Calculated properties

Formula  Space group  Functional  Remark  Result
Be3ZnO4  Amm2  DFT-PBE  -  lowest optical-branch frequency at the BZ center (negative for an imaginary mode) 109.7 1/cm; mean electronic dielectric constant ε∞ 3.331
FePd2Ni4  C2/m  EAM (force field)  -  lowest optical-branch frequency at the BZ center (negative for an imaginary mode) 90.38 1/cm
ordered Ge0.5SiSn0.5C  P3m1  DFT-PBE  -  lowest optical-branch frequency at the BZ center (negative for an imaginary mode) 73.52 1/cm
Sb4Se3Te3  C2/m  DFT-PBE  -  lowest optical-branch frequency at the BZ center (negative for an imaginary mode) 26.25 1/cm
ordered In0.25Ga0.25Al0.5Sb  R3m  DFT-PBEsol  -  lowest optical-branch frequency at the BZ center (negative for an imaginary mode) 30.08 1/cm
CoNiGeSi  Pmn21  PET-OMat-S (machine-learned potential)  -  lowest optical-branch frequency at the BZ center (negative for an imaginary mode) 124.7 1/cm
Si3Ge2Sn  P3m1  DFT-PBEsol  -  lowest optical-branch frequency at the BZ center (negative for an imaginary mode) 50.94 1/cm
ScAlO3  R3c  DFT-PBE  -  lowest optical-branch frequency at the BZ center (negative for an imaginary mode) 227.8 1/cm; mean electronic dielectric constant ε∞ 4.193; directionally averaged long-wavelength refractive index 2.048; optical anisotropy Δn (ne − no) -0.061
AlIn5As6  Cm  PET-OMAD-S (machine-learned potential)  -  lowest optical-branch frequency at the BZ center (negative for an imaginary mode) 41.33 1/cm
ordered In0.4Ga0.2Al0.4As  R3m  MACE-MPA-0 (machine-learned potential)  -  lowest optical-branch frequency at the BZ center (negative for an imaginary mode) 34.56 1/cm
Mn2ZnAl  P4/mmm  DFT-PBEsol  -  lowest optical-branch frequency at the BZ center (negative for an imaginary mode) 178.2 1/cm
ordered Zr0.5Ti0.5Si  Pmn21  PET-MAD-S 1.6 (machine-learned potential)  -  lowest optical-branch frequency at the BZ center (negative for an imaginary mode) 153.5 1/cm
FePtNi2  Pmmm  DFT-PBEsol  -  lowest optical-branch frequency at the BZ center (negative for an imaginary mode) 120.1 1/cm
HfMo2Si6  C222  PET-OMAD-S (machine-learned potential)  -  lowest optical-branch frequency at the BZ center (negative for an imaginary mode) 132.2 1/cm
ordered NbAs0.5P0.5  Imm2  PET-OMAD-S (machine-learned potential)  -  lowest optical-branch frequency at the BZ center (negative for an imaginary mode) 149.8 1/cm
AuCuSn2  Imm2  PET-MAD-S 1.6 (machine-learned potential)  -  lowest optical-branch frequency at the BZ center (negative for an imaginary mode) 40.98 1/cm
ordered In0.5Ga0.5S0.5Se0.5  R3m  PBE+D3(BJ)  -  lowest optical-branch frequency at the BZ center (negative for an imaginary mode) 52.89 1/cm
MgZn5O6  P31m  DFT-PBE  -  lowest optical-branch frequency at the BZ center (negative for an imaginary mode) 97.25 1/cm
Ca2PbF6  P-3m1  SevenNet-0 (machine-learned potential)  -  lowest optical-branch frequency at the BZ center (negative for an imaginary mode) 67.35 1/cm
ordered Ta0.6Nb0.4  C2/m  MACE-MPA-0 (machine-learned potential)  -  lowest optical-branch frequency at the BZ center (negative for an imaginary mode) 98.99 1/cm
ordered Sn0.5Ge0.5S0.5Se0.5  R3m  DFT-PBEsol  doubtful: it relaxed to a cell whose proportions differ from the given one's by over 8%  lowest optical-branch frequency at the BZ center (negative for an imaginary mode) 62.34 1/cm
NaScSTe  R3m  DFT-PBEsol  -  lowest optical-branch frequency at the BZ center (negative for an imaginary mode) 124.7 1/cm
In2AlP2Sb  Imm2  PET-OMat-S (machine-learned potential)  -  lowest optical-branch frequency at the BZ center (negative for an imaginary mode) 53.54 1/cm
Ge2BiSbTe5  Cm  DFT-PBEsol  -  lowest optical-branch frequency at the BZ center (negative for an imaginary mode) -44.47 1/cm